[r²SCAN+U] rhombohedral cobalt platinum fluoride (CoPtF6) (R-3): average on-site harmonic force constant for cobalt = 198 N/m, average on-site harmonic force constant for platinum = 821 N/m, average on-site harmonic force constant for fluorine = 161 N/m
[DFT-r2SCAN] TlInS2 (R-3m): average on-site harmonic force constant for thallium = 24 N/m, average on-site harmonic force constant for indium = 105 N/m, average on-site harmonic force constant for sulfur = 86 N/m
[DFT-r2SCAN] monoclinic strontium lutetium iridium oxide (Sr2LuIrO6) (P2_1/c), at 600 K: frequency ω at which the normalized cumulative κ_L of 100 nm grains reaches 50% = 66 cm-1, frequency ω at which the normalized cumulative κ_L of 100 nm grains reaches 90% = 194 cm-1
[DFT-r2SCAN] rhombohedral ZrTa(PO4)3 (R3c) (remark: without LO-TO splitting): highest-frequency Γ mode without LO–TO splitting = 1289 cm-1
[DFT-r2SCAN] thortveitite-type In2Si2O7: root mean square displacement (RMSD) of O along the crystallographic a axis at 298 K = 0.080 Å, √⟨u_b²⟩ of O at 298 K = 0.090 Å, 298 K rms displacement ⟨u_c²⟩^(1/2) of oxygen atoms = 0.087 Å
[DFT-r2SCAN] LaZnF5 (C2/c): high-frequency edge of the phonon DOS = 581 cm-1, frequency of the highest longitudinal optical (LO) mode at the Γ point = 581 cm-1, mean phonon frequency = 223 cm-1, Debye characteristic temperature from the first moment of the phonon spectrum = 428 K, widest phononic band gap = 9 cm-1, phonon zero-point energy E_ZP = 41.5 meV atom⁻¹
[r²SCAN+rVV10] cubic calcium telluride (CaTe) (Pm-3m) (remark: has imaginary modes; without LO-TO splitting): highest-frequency Γ mode without LO–TO splitting = 88 cm-1
[DFT-r2SCAN] trigonal LaInTeO6 (P-31c): energy above hull (E_hull) = 11 meV atom⁻¹, E_coh = 5.00 eV atom⁻¹, D_calc = 6.11 g/cm^3, formation energy per atom including spin-orbit coupling = -2.142 eV atom⁻¹
[DFT-PBEsol] PuTe2 (P4/nmm): intrinsic resistivity at 300 K = 42.0 uOhm cm
[DFT-r2SCAN] tetragonal PrSF (P4/nmm): 1D u_rms(Pr) at 0 K = 0.033 Å, 1D u_rms(S) at 0 K = 0.049 Å, 1D u_rms(F) at 0 K = 0.060 Å
[DFT-r2SCAN] orthorhombic magnesium gallium aluminum sulfide (MgGaAlS4) (Imma): strongest infrared line wavenumber = 329 cm-1, integrated intensity of the strongest infrared absorption band = 698 km/mol, combined IR intensity of all vibrational modes = 4064 km/mol, highest LO frequency of the IR-active modes = 455 cm-1
[HSE06 + spin-orbit coupling] rhombohedral potassium zinc arsenide (K4ZnAs2) (R-3m): intrinsic carrier concentration n_i at T = 900 K = 2.5e+16 cm^-3
[HSE06 + spin-orbit coupling] alpha-GeTe, holes: maximum power factor divided by relaxation time at room temperature with a Seebeck coefficient magnitude of at least 100 μV/K = 18 ×10¹⁰ W/(m K² s)
[r²SCAN+rVV10] rhombohedral Sc2CF2 (R-3m): high-frequency edge of the phonon DOS = 721 cm-1, frequency of the highest longitudinal optical (LO) mode at the Γ point = 720 cm-1, mean phonon frequency = 331 cm-1, Debye characteristic temperature from the first moment of the phonon spectrum = 635 K, widest phononic band gap = 0 cm-1, phonon zero-point energy E_ZP = 61.5 meV atom⁻¹
[HSE06 + spin-orbit coupling] orthorhombic MoO3, electrons as charge carriers: largest ratio of power factor to scattering time at room temperature = 14 ×10¹⁰ W/(m K² s), largest ratio of power factor to scattering time at 600 K = 32 ×10¹⁰ W/(m K² s), largest ratio of power factor to scattering time at 900 K = 50 ×10¹⁰ W/(m K² s)
[r²SCAN+rVV10 and r²SCAN] monoclinic SnSeS (C2/m): strongest infrared line wavenumber = 193 cm-1, integrated intensity of the strongest infrared absorption band = 378 km/mol, combined IR intensity of all vibrational modes = 993 km/mol, highest LO frequency of the IR-active modes = 324 cm-1